According to DFT (r2SCAN), Ag5SeF4 [I4/m] has a C11 of 110 GPa, a C12 of 66.3 GPa, a C13 of 56.7 GPa, a C33 of 109 GPa, a C44 of 1.1 GPa and a C66 of 4.1 GPa.
According to DFT (r2SCAN), Rb2ScSi4O10F [No. 87] has a C11 of 193 GPa, a C12 of 67.5 GPa, a C13 of 26.5 GPa, a C33 of 135 GPa, a C44 of 42.5 GPa and a C66 of 20.3 GPa.
At the r2SCAN+rVV10 level, La6Ge2AsSe3 [No. 12] shows a C44 of 67.3 GPa, a C55 of 33.2 GPa, a C66 of 29.9 GPa, a C15 of 18.5 GPa, a C25 of -8.6 GPa and a C35 of -6.0 GPa.
At the r2SCAN+rVV10 level, MnSn3Se4 [No. 65] shows a C44 of 17.6 GPa, a C55 of 56.7 GPa and a C66 of 17.8 GPa.